Calculated properties

HSE06 hybrid DFT run on zincblende GaAs, Mg_Ga-O_As associate, in its lowest form at each charge finished: relaxation volume ΔV_rel of the -1 charge state, Fermi energy at the valence band edge = -12.8 Å³, V_rel (q = -1, EF = CBM) = -31.7 Å³, min. slope of formation energy vs. (001) biaxial tensile strain across orientational variants of the defect, q = -1, EF = VBM = 42 meV/%, (dE_f/dε_∥)_max over orientations, (001) biaxial strain, tension positive, q = -1, EF = E_VBM = 114 meV/%, strain derivative of the defect formation energy for uniaxial stress along [110] (tensile strain positive), charge state -1, EF at the VBM, minimum over defect orientations = -16 meV/%, max ∂E_form/∂ε for [110] uniaxial stress, tension positive, maximum taken over orientations, charge state q = -1, εF = VBM = 84 meV/%
r2SCAN meta-GGA run on m-HfO2, Ba_Hf-W_Hf associate, in its lowest form at each charge (remark: not checked against measurements) finished: Ω_rel at q = 0 = 17.1 Å³, dE_f/dε for biaxial strain in the (001) plane, tension positive, q = 0 = -254 meV/%, dE_f/dε (uniaxial stress ∥ [100], tensile ε > 0, q = 0) = -120 meV/%
DD-r2SCAN run on 4H-SiC, Cl_C-P_Si associate, in its lowest form at each charge (remark: not checked against measurements) finished: Ω_rel at q = 0 = 12.3 Å³, dE_f/dε for biaxial strain in the (001) plane, tension positive, q = 0 = -266 meV/%, strain derivative of the defect formation energy for uniaxial stress along [100] (tensile strain positive), charge state 0, minimum over defect orientations = -123 meV/%, rate of change of the formation energy with uniaxial-stress tensile strain along [100], q = 0, highest value over orientations = -72 meV/%
DD-r2SCAN run on ZrSiO4 in I41/amd, N_O-P_Si associate, in its lowest form at each charge (remark: not checked against measurements) finished: relaxation volume ΔV_rel of the -2 charge state, Fermi energy at the valence band edge = 8.2 Å³, V_rel (q = -2, EF = CBM) = -0.4 Å³, change in formation energy per unit tensile biaxial strain in the (001) plane for charge state -2 with the Fermi level at the valence band maximum = -40 meV/%, strain derivative of the defect formation energy for uniaxial stress along [100] (tensile strain positive), charge state -2, EF at the VBM, minimum over defect orientations = -26 meV/%, max ∂E_form/∂ε for [100] uniaxial stress, tension positive, maximum taken over orientations, charge state q = -2, εF = VBM = -12 meV/%
HSEsol run on rhombohedral perovskite AlLaO3, Hf_Al-Sr_La associate, in its lowest form at each charge (remark: rough, as the host's stress is far from linear; not checked against measurements) finished: Ω_rel at q = 0 = 15.5 Å³, dE_f/dε for biaxial strain in the (001) plane, tension positive, q = 0 = -321 meV/%, strain derivative of the defect formation energy for uniaxial stress along [100] (tensile strain positive), charge state 0, minimum over defect orientations = -68 meV/%, rate of change of the formation energy with uniaxial-stress tensile strain along [100], q = 0, highest value over orientations = -49 meV/%
HSEsol run on zircon-type HfSiO4, B_Si-F_O associate, in its lowest form at each charge (remark: not checked against measurements) finished: Ω_rel at q = 0 = -4.1 Å³, dE_f/dε for biaxial strain in the (001) plane, tension positive, q = 0 = 49 meV/%, strain derivative of the defect formation energy for uniaxial stress along [100] (tensile strain positive), charge state 0, minimum over defect orientations = -9 meV/%, rate of change of the formation energy with uniaxial-stress tensile strain along [100], q = 0, highest value over orientations = 55 meV/%
DD-r2SCAN run on alpha-Ge, C_Ge-V_Ge associate, in its lowest form at each charge (remark: the spin is unsure) finished: Ω_rel at q = 0 = -30.8 Å³, lowest (most negative or least positive) strain derivative of the formation energy among defect orientations, (001) biaxial tension, q = 0 = 159 meV/%, (dE_f/dε_∥)_max over orientations, (001) biaxial strain, tension positive, q = 0 = 235 meV/%, strain derivative of the defect formation energy for uniaxial stress along [110] (tensile strain positive), charge state 0, minimum over defect orientations = 17 meV/%, rate of change of the formation energy with uniaxial-stress tensile strain along [110], q = 0, highest value over orientations = 213 meV/%
DD-r2SCAN run on beta-Si3N4, C_Si-Mg_Si associate, in its lowest form at each charge (remark: not checked against measurements) finished: relaxation volume ΔV_rel of the -1 charge state, Fermi energy at the valence band edge = 4.9 Å³, V_rel (q = -1, EF = CBM) = 2.6 Å³
DD-r2SCAN run on wurtzite AlN, Hf_Al-Zr_Al associate, in its lowest form at each charge (remark: not checked against measurements) finished: Ω_rel at q = 0 = 17.8 Å³, dE_f/dε for biaxial strain in the (001) plane, tension positive, q = 0 = -546 meV/%, dE_f/dε (uniaxial stress ∥ [100], tensile ε > 0, q = 0) = -195 meV/%
DD-r2SCAN run on wurtzite GaN in P63mc, Ca on Ga's site next to F on N's site, in its lowest form at each charge (remark: not checked against measurements) finished: relaxation volume ΔV_rel of the -1 charge state, Fermi energy at the valence band edge = 14.0 Å³, V_rel (q = -1, EF = CBM) = 8.0 Å³, change in formation energy per unit tensile biaxial strain in the (001) plane for charge state -1 with the Fermi level at the valence band maximum = -167 meV/%, strain derivative of the defect formation energy for uniaxial stress along [100] (tensile strain positive), charge state -1, EF at the VBM, minimum over defect orientations = -92 meV/%, max ∂E_form/∂ε for [100] uniaxial stress, tension positive, maximum taken over orientations, charge state q = -1, εF = VBM = -19 meV/%
r2SCAN meta-GGA run on RuO2 in P42/mnm, F migration by the interstitial mechanism, at the highest saddle for diffusion in three dimensions, F next to 3 Ru and 4 O, host O displaced off the lattice sites (remark: run without spin, though r2SCAN would give the crystal moments; rough, from a coarse k-mesh) finished: relaxation volume = 3.7 Å³
HSE06 hybrid DFT run on α-Al2O3 in R-3c, F_O-La_Al associate, in its lowest form at each charge (remark: not checked against measurements) finished: relaxation volume ΔV_rel of the -1 charge state, Fermi energy at the valence band edge = 21.9 Å³, V_rel (q = -1, EF = CBM) = 13.7 Å³, change in formation energy per unit tensile biaxial strain in the (001) plane for charge state -1 with the Fermi level at the valence band maximum = -843 meV/%, strain derivative of the defect formation energy for uniaxial stress along [100] (tensile strain positive), charge state -1, EF at the VBM, minimum over defect orientations = -308 meV/%, max ∂E_form/∂ε for [100] uniaxial stress, tension positive, maximum taken over orientations, charge state q = -1, εF = VBM = -284 meV/%